Formula  Space group  System  Method  Remark  Result
HfSiO4  I41/amd  Al on Si's site next to La on Hf's site, charge -1, spin 1/2, about C1 symmetry, nucleus: O with 1 Al at 1.75 Å and 2 Hf at 2.05 to 2.80 Å, with the most spin  HSE06  -  ¹⁷O hyperfine coupling (Axx + Ayy + Azz)/3 -41.9 MHz; ¹⁷O dipolar hyperfine coupling T (A∥ = a_iso + 2T) -112 MHz; ¹⁷O NQCC -13.2 MHz; η_EFG 0.34; net spin within the atom's Voronoi cell 0.714 electrons; site-projected net spin of s character (PAW sphere) 0.010 electrons
HfO2 (polar orthorhombic, No. 29) doped with La and Nb on 6.25% and 6.25% of the cation sites respectively  -  Hf28La2Nb2O64 SQS (one configuration), (001) film strained biaxially by -2%, collective polarization reversal, o-t-o path  r²SCAN  the same calculation in r2SCAN+rVV10 missed its lab check; real films switch at far lower fields  ideal coercive field from the steepest point of the switching energy profile, forward 13.7 MV/cm; backward intrinsic coercive field (maximum-slope estimate from the switching path) 14.3 MV/cm
WSi2  I4/mmm, tetragonal  N interstitial defect (N(i)), most favorable position, N surrounded by 2 Si and 2 W atoms, with respect to N in gaseous N2  RPBE on rescaled r2SCAN geometries  not checked against measurements  E_sol (no ZPE) 3.24 eV; dissolution energy with r2SCAN zero-point correction 3.29 eV
Cu  Fm-3m, cubic  randomly placed Zn atoms on Cu sites, 12.0 defects per 100 lattice sites  PBEsol  -  minimum interatomic distance r_min for Zn-Zn pairs 2.56 Å; d_min(Zn–Cu) 2.50 Å; minimum interatomic distance r_min for Cu-Cu pairs 2.50 Å
hydroxylated α-Al2O3(0001) with a bridging OH density of 15.3 nm⁻²  -  band of the skeletal bend at CH bonded to two C and Ru (2 modes per cell) at the reacting site after the step Ru(chd)(CO)3 → Ru(chd)(CO)2* + CO (chd = 1,3-cyclohexadiene), 1.4 nm² supercell  PBEsol  such values missed their lab check in r2SCAN+rVV10; the product may have lower forms  mean harmonic wavenumber weighted by IR intensity 587 cm⁻¹
baddeleyite-type HfO2  -  substitutional Rh impurity at the Hf site (Rh(Hf)), charge +1, spin 1, about C1 symmetry, nucleus: O with 1 Rh at 2.14 Å and 3 Hf at 2.17 to 2.37 Å, 2.14 Å from the atom with the most spin  r2SCAN on HSE06 geometries  -  ¹⁷O NQCC -4.28 MHz; net spin within the atom's Voronoi cell 0.035 electrons
4H-SiC  P63mc, hexagonal  substitutional Ir impurity at the Si site (Ir(Si)), 4H crystal, hexagonal (h) silicon lattice site, Q = 0, electron spin 1/2, roughly Cs defect geometry  r2SCAN on HSE06 geometries  -  combined contribution of all carbon atoms to the net spin magnetisation 0.41 electrons; combined contribution of all iridium atoms to the net spin magnetisation 0.37 electrons; combined contribution of all silicon atoms to the net spin magnetisation 0.21 electrons
free-standing rutile (P42/mnm) TiO2(110) slab with 6 cation layers  -  2×1 cell, bare faces, 1 strontium in place of titanium and 1 oxygen vacancy per 38 Å² cell, dopants in the first cation layer from the surface  r2SCAN+rVV10  not checked against measurements  solution energy (taking up rock-salt SrO and giving off rutile TiO2) -0.499 eV per Sr; change in vacuum-level offset upon doping (face nearer the dopants minus far face) -1.15 eV
shorted Hf0.5Zr0.5O2-based FeCAP (Pca21 phase, (111) orientation) with Rh(111) electrodes  -  6 cation planes thick, ordered alloy, fcc Rh strained to fit the film, abrupt single-domain model, polarization counted from cubic fluorite, with 1/2 O removed and 1/2 N added for each outermost cation at its top interface, polarized away from the top interface  LDA on r2SCAN+rVV10 geometries  not checked against measurements  electric field in the film perpendicular to the interfaces (positive in the polarisation direction) 1.9 MV/cm
hexagonal La2O3  -  complex of a substitutional Ge impurity at the La site and a substitutional N impurity at the O site (Ge(La)–N(O)), lowest-energy configuration for each charge state  HSE06  not checked against measurements  formation energy change ΔE_form of the defect in charge state 0 for a -1.5% hydrostatic change in cell volume -10 meV; formation energy change ΔE_form of the defect in charge state 0 for a +1.5% hydrostatic change in cell volume -10 meV; strain-induced shift in formation energy under -2% in-plane biaxial strain on (001), charge state q = 0 -389 meV; strain-induced shift in formation energy under +2% in-plane biaxial strain on (001), charge state q = 0 229 meV; formation enthalpy change of the defect in charge state 0 with uniaxial loading along [100] to -1% strain, preferred orientation -31 meV; formation enthalpy change of the defect in charge state 0 with uniaxial loading along [100] to +1% strain, preferred orientation 22 meV
zinc-blende GaP  F-43m  Ga on P's site, charge 0, spin 1, about C3v symmetry, nucleus: P with 4 Ga at 2.36 to 2.37 Å, 3.86 Å from the atom with the most spin, mean of 6 alike  PBEsol on HSE06 geometries  the ground state is unsure; the isotropic part lacks core polarization; in a test radical the isotropic part was over 25% off the all-electron value  isotropic ³¹P hyperfine coupling constant 30.4 MHz; ³¹P anisotropic hyperfine coupling constant b (A∥ = a + 2b) 11.5 MHz
6L WS2 with AbA-BcB-CaC-AbA-BcB-AbA stacking  -  stacking notation starts at the bottom, capitals mark anions  HSE06 on r2SCAN+rVV10 geometries  not checked against measurements  VB edge position at Γ relative to E_vac on the upper side -5.513 eV; layer 1 contribution to the VBM (layers counted from the bottom) 0.00 %; layer 2 contribution to the VBM (layers counted from the bottom) 4 %; layer 3 contribution to the VBM (layers counted from the bottom) 16 %; layer 4 contribution to the VBM (layers counted from the bottom) 35 %; layer 5 contribution to the VBM (layers counted from the bottom) 35 %
bare AlN(10-10)  -  C atom (in C6O5W; bonded to O and W, and to N of the surface) of reacted W(CO)6 (split into C6O5W (on Al and N) and O (on Al)), coverage 1.08 per nm²  r2SCAN on r2SCAN+rVV10 geometries  other products may be lower; less sure, as electrons probably drifted into a level that the hole pulls down  q_Bader(C) with the core hole (hole charge included) 0.09 e; ΔN_Bader of the adsorbate (core-hole state minus ground state, overestimates charge transfer) 0.85
O3 adsorbed on the MeCp-precovered Ir(211) surface (1.6 MeCp/nm²)  -  1.82 nm² surface supercell  optB88-vdW//rev-vdW-DF2  the same calculation in rev-vdW-DF2 missed its lab check on clean surfaces; includes a transfer of charge that depends on the cell, and is probably overstated; an adsorbed state may be short-lived; only a state on top of the layer, and a chemisorbed one may have been missed; it may split as it lands  adsorption energy, with more negative values meaning stronger binding -1.01 eV
reaction Ru(Me-amd)2(CO)2* → Ru(Me-amd)2(CO)* + CO* on Ru(0001) precovered with 5.0 O per nm²  -  1.59 nm² cell, Me-amd: N,N'-dimethylacetamidinate  harmonic transition-state theory on optB88-vdW//rev-vdW-DF2  the same calculation in rev-vdW-DF2 missed its lab check on clean surfaces' barriers; may be too fast, as any rise to the separated fragments isn't counted  log10 k_fwd (s⁻¹) at 200 °C 8.4; log10 k_fwd (s⁻¹) at 300 °C 9.2; log10 k_fwd (s⁻¹) at 400 °C 9.8; log₁₀ of the reaction probability per gas-surface collision at 300 °C, without blocking by the layer 0.0
Si0.5Ge0.5(100) surface with OH on the dimer Si and H on the dimer Ge, in a zigzag pattern along each row  -  band of the Ge-H stretch of GeH bonded to Ge and two Si (one mode per cell) at the reacting site after the step O-H* + SiMe3(NMe2) → O-SiMe3* + HNMe2, 1.2 nm² supercell  PBEsol  not checked against measurements; one random arrangement of the alloy; the product may have lower forms; rough, from few k-points  in-plane infrared intensity Ix + Iy per cell 67 km/mol
the reaction N2H4* + I* → NH2NH* + HI* on Mo(110) precovered with 5.3 I per nm²  -  1.12 nm² cell  optB88-vdW//rev-vdW-DF2  the same calculation in rev-vdW-DF2 missed its lab check on clean surfaces' barriers; the layer rearranges into a higher form than its reference, and a lower one may exist; the barrier may be too high, as the path starts above the reactants' lowest state  activation barrier with respect to the separately adsorbed reactants 1.68 eV
amorphous gallium zinc oxide with an atomic Ga:Zn ratio of 1:2  -  O atom (bonded to 4 Zn at 1.94 to 2.05 Å), defect-free quenched configuration #7  HSE06 on r2SCAN geometries  such values missed their lab check; a learned potential made the glass; the sign means little, as η is near 1  ¹⁷O QCC (C_Q) -3.02 MHz
amorphous indium zinc oxide with an atomic In:Zn ratio of 1:1  -  O atom (bonded to 4 In; 2.75 Å from the defect) at an O vacancy holding one H (charge +1; as H on metal; the missing O was bonded to 3 In and 1 Zn; nearest metals Zn at 1.8 Å, In at 2.2 Å, In at 2.3 Å, In at 2.8 Å and In at 2.9 Å)  LAK on r2SCAN geometries  such values missed their lab check; a learned potential made the glass  ¹⁷O QCC (C_Q) -2.29 MHz
amorphous In-Ga-Zn oxide (In:Ga:Zn = 1:3:6)  -  O atom (neighbours Ga at 1.83 Å (which has 4 O), Ga at 1.83 Å (4 O), Zn at 1.95 Å (4 O)), defect-free, quenched sample 5, 1 eV broadening, energy scale calibrated to ZnO's measured peak  r2SCAN with a full core hole  not checked against measurements; a learned potential made the glass  peak absorption cross section at the oxygen K edge (1st peak out of 2) 1.41 Mb; X-ray absorption cross-section σ at the 2nd of 2 O K-edge peaks 0.39 Mb
β-phase ZrF4(100) with a single added ZrF4 unit  -  ligand transfer F* + AlCl(CH3)2 → Cl* + AlF(CH3)2, which hands Cl to the added Zr atom (originally bonded to 6 F), surface unit cell of 1.54 nm²  RPBE//r2SCAN+rVV10  not checked against measurements  adsorption energy of the unreacted molecule (negative = exothermic) -0.47 eV; energy of reaction between the separated reactants and the separated products 0.25 eV; reaction energy with products still adsorbed, relative to the separated reactants -0.08 eV; E_des(product) 0.33 eV
a-In–Ga–Zn–O with cation ratio In:Ga:Zn = 1:1:2  -  Zn atom (bonded to 4 O at 1.94 to 2.20 Å), defect-free quenched configuration #7  HSE06 on r2SCAN geometries  such values missed their lab check; a learned potential made the glass  ⁶⁷Zn quadrupole coupling constant (C_Q) 30.3 MHz
excess nitrogen atom in a-Ta75Si25  -  single model cell, deepest site, distances to Ta of 2.12, 2.13, 2.16, 2.17, 2.25, 2.38 Å, excluding zero-point vibrations  RPBE on rescaled r2SCAN geometries  not checked against measurements; the glass itself settled at a site, which makes this unsure; a most stable site has a host atom moved to another place, and a lower one may have been missed; a learned potential made the glass  dissolution energy per atom from gaseous N2 at the most stable site -2.51 eV
rock salt PbS  -  Fe interstitial defect (Fe(i)), chemical potentials referenced to the elemental phases  r2SCAN+rVV10 with HSE06 band edges  a lower state may be missing; not checked against measurements  formation energy for EF in the middle of the band gap 1.47 eV; defect charge state q (EF at midgap) 2 e